DFT results

With r²SCAN with HSE06 band edges + a hydrogenic model with r²SCAN's band mass, we obtain for Ge on Ga's site in α-Ga2O3 in R-3c (in the growth that favours it most, with chemical potentials relative to the elements of 0 eV for Ge and -0.97 eV for Ga) (remark: not checked against measurements) an E_form at the VBM (q = 0) of 1.57 eV.
With r²SCAN+rVV10 with HSE06 band edges + a hydrogenic model with r²SCAN's band mass, we obtain for interstitial Cu in zinc-blende InAs in F-43m (in the growth that favours it most, with chemical potentials relative to the elements of 0 eV for Cu) (remark: a lower state may be missing; not checked against measurements) an E_form at the VBM (q = 0) of 1.05 eV.
With r²SCAN+rVV10 with HSE06 band edges, we obtain for an antimony-on-arsenic substitution (Sb_As) in cubic In3AlAs4 in P-43m, No. 215 (ordered alloy, at the chemical-potential limit that minimizes the defect formation energy, μ_Sb = 0 eV and μ_As = -0.32 eV referenced to the elements) (remark: not checked against measurements) an E_form at the VBM (q = 0) of 0.28 eV and a formation energy ΔE_f with the Fermi level at the center of the bandgap of 0.28 eV.
With r²SCAN with HSE06 band edges, we obtain for a cadmium substitutional (Cd_C) in cubic diamond (C) (under the most favourable growth conditions for the dopant, Δμ_Cd = 0 eV and Δμ_C = 0.12 eV relative to the elemental phases) (remark: not converged with the cell's size; not checked against measurements) an E_form at the VBM (q = +2) of 13.92 eV, an E_form at the VBM (q = +1) of 14.05 eV, an E_form at the VBM (q = 0) of 15.84 eV, an E_form at the VBM (q = -1) of 18.54 eV, an E_form at the VBM (q = -2) of 22.23 eV and a formation energy ΔE_f with the Fermi level at the center of the bandgap of 15.84 eV.
Calculations on interstitial Ti in rhombohedral LaAlO3 in R-3c (in the growth that favours it most, with chemical potentials relative to the elements of -0.29 eV for Ti) with r²SCAN with HSE06 band edges (remark: a lower state may be missing; not checked against measurements) yield an E_form at the VBM (q = +3) of -3.51 eV, an E_form at the VBM (q = +2) of -0.44 eV, an E_form at the VBM (q = +1) of 3.20 eV and an E_form at the VBM (q = 0) of 7.97 eV.
Calculations on Be on Al's site in MgAl2O4 spinel in Fd-3m (in the growth that favours it most, with chemical potentials relative to the elements of -4.85 eV for Be and -6.77 eV for Al) with r²SCAN with HSE06 band edges (remark: not checked against measurements) yield an E_form at the VBM (q = -1) of 4.92 eV and a formation energy ΔE_f with the Fermi level at the center of the bandgap of 1.33 eV.
Calculations on a silicon-on-yttrium substitution (Si_Y) in rhombohedral YOF in R-3m, No. 166 (under the most favourable growth conditions for the dopant, Δμ_Si = 0 eV and Δμ_Y = -2.84 eV relative to the elemental phases) with r²SCAN with HSE06 band edges (remark: not checked against measurements) yield an E_form at the VBM (q = +1) of -2.45 eV, an E_form at the VBM (q = -1) of 8.34 eV and a formation energy ΔE_f with the Fermi level at the center of the bandgap of 0.87 eV.
With r²SCAN with HSE06 band edges, we obtain for the zinc interstitial (Zn_i) in wurtzite InN in P6_3mc, No. 186 (at Δμ(Zn) = -0.03 eV vs. the element) (remark: an unsure finite-size correction; a lower state may be missing; not checked against measurements) an E_form at the VBM (q = +2) of -0.30 eV and a formation energy ΔE_f with the Fermi level at the center of the bandgap of 0.38 eV.
Calculations on a bismuth-on-selenium substitution (Bi_Se) in 2H-WSe2 in P6_3/mmc, No. 194 (under the most favourable growth conditions for the dopant, Δμ_Bi = 0 eV and Δμ_Se = -0.92 eV relative to the elemental phases) with r²SCAN+rVV10 with HSE06 band edges (remark: not checked against measurements) yield an E_form at the VBM (q = 0) of 1.79 eV, an E_form at the VBM (q = -1) of 2.11 eV and a formation energy ΔE_f with the Fermi level at the center of the bandgap of 1.36 eV.
Calculations on a carbon-on-arsenic substitution (C_As) in zinc-blende AlAs (under the most favourable growth conditions for the dopant, Δμ_C = 0 eV and Δμ_As = -0.87 eV relative to the elemental phases) with r²SCAN with HSE06 band edges + a hydrogenic model with r²SCAN's band mass (remark: not checked against measurements) yield an E_form at the VBM (q = 0) of 2.09 eV.
With r²SCAN with HSE06 band edges + a polaron self-interaction correction, we obtain for Na on Al's site in InAl7N8 in Cm (an ordered alloy, on the 2a site with 4 N neighbours at a mean 1.91 Å, with chemical potentials relative to the elements of -0.84 eV for Na and -3.06 eV for Al) (remark: not converged with the cell's size; not checked against measurements) an E_form at the VBM (q = -1) of 5.93 eV.
With r²SCAN with HSE06 band edges, we obtain for interstitial Ti in HfZrO4 in P-1 (an ordered alloy, in the growth that favours it most, with chemical potentials relative to the elements of -0.28 eV for Ti) (remark: a lower state may be missing; an unsure finite-size correction; not checked against measurements) an E_form at the VBM (q = +4) of -10.65 eV.
With r²SCAN+rVV10 with HSE06 band edges, we obtain for the lithium interstitial (Li_i) in zinc-blende InP (dopant-favourable growth limit, μ_Li − μ_Li(elemental) = -0.93 eV) (remark: a lower state may be missing; not checked against measurements) an E_form at the VBM (q = +1) of -0.70 eV and a formation energy ΔE_f with the Fermi level at the center of the bandgap of 0.00 eV.
Calculations on the platinum interstitial (Pt_i) in alpha-GeTe (dopant-favourable growth limit, μ_Pt − μ_Pt(elemental) = -1.45 eV) with r²SCAN+rVV10 with HSE06 band edges (remark: a lower state may be missing; not checked against measurements) yield an E_form at the VBM (q = +2) of 2.79 eV, an E_form at the VBM (q = 0) of 2.15 eV and a formation energy ΔE_f with the Fermi level at the center of the bandgap of 2.15 eV.
Calculations on a ruthenium-on-titanium substitution (Ru_Ti) in tetragonal PbTiO3 (under the most favourable growth conditions for the dopant, Δμ_Ru = 0 eV and Δμ_Ti = -6.58 eV relative to the elemental phases) with r²SCAN with HSE06 band edges (remark: not checked against measurements) yield an E_form at the VBM (q = +2) of -0.54 eV, an E_form at the VBM (q = +1) of -0.48 eV, an E_form at the VBM (q = 0) of 0.85 eV, an E_form at the VBM (q = -1) of 2.82 eV, an E_form at the VBM (q = -2) of 5.01 eV and an E_form at the VBM (q = -3) of 9.01 eV.
With r²SCAN with HSE06 band edges, we obtain for the magnesium interstitial (Mg_i) in ceria (CeO2) in Fm-3m, No. 225 (dopant-favourable growth limit, μ_Mg − μ_Mg(elemental) = -2.66 eV) (remark: a lower state may be missing; not checked against measurements) an E_form at the VBM (q = +2) of -2.58 eV and a formation energy ΔE_f with the Fermi level at the center of the bandgap of 1.04 eV.